Q: What does r2SCAN+U give for YCrGeO5 (Pbam)?
A: The bulk modulus K is 186 GPa.

Task: estimate the DFT (PBEsol) result for Sc2IrZn (No. 225).
Answer: bulk modulus K 130 GPa

Q: What does r2SCAN+U give for Ba8Fe7GaSi4O28 (No. 3)?
A: The bulk modulus K is 87 GPa.

Q: What does DFT (r2SCAN) give for Pd5GaI2 (I4/mmm)?
A: The bulk modulus K is 26 GPa.